- free-standing (010) slab of nonpolar orthorhombic (Pbcn) HfO₂ with 5 cation layers, indexed with a = 4.9 Å, b = 5.7 Å, c = 5.2 Å, no adsorbates: r2SCAN+rVV10 (remark: not checked against measurements) cation interlayer distance d_1,2, counted from the surface and averaged over the two sides of the slab 2.795 Å, cation interlayer distance d_2,3, counted from the surface and averaged over the two sides of the slab 2.838 Å
- a free-standing (001) film of 8 cation layers cut from polar orthorhombic (Pca21) ZrO2, polar axis c, with 2 H2O taken up on each face per 27 Å² cell, faces named by its polarization as cut: r2SCAN+rVV10 (remark: not checked against measurements; the film left that phase as it relaxed, and what it became depends on the search) interlayer spacing between cation layers 1 and 2 (numbered from the positively polarized surface) 2.771 Å, interlayer spacing between cation layers 2 and 3 (numbered from the positively polarized surface) 2.360 Å, interlayer spacing between cation layers 3 and 4 (numbered from the positively polarized surface) 2.824 Å, interlayer spacing between cation layers 4 and 5 (numbered from the positively polarized surface) 2.337 Å, interlayer spacing between cation layers 5 and 6 (numbered from the positively polarized surface) 2.832 Å, interlayer spacing between cation layers 6 and 7 (numbered from the positively polarized surface) 2.332 Å
- freestanding Hf₀.₅Zr₀.₅O₂ membrane with (100) faces and 6 cation layers, derived from the monoclinic P21/c polymorph, alternating Hf and Zr planes, 1 O per surface per 27 Å² cell replaced by 2 Cl each: r2SCAN+rVV10 (remark: not checked against measurements) cation interlayer distance d_1,2, counted from the surface and averaged over the two sides of the slab 2.255 Å, cation interlayer distance d_2,3, counted from the surface and averaged over the two sides of the slab 2.791 Å, cation interlayer distance d_3,4, counted from the surface and averaged over the two sides of the slab 2.250 Å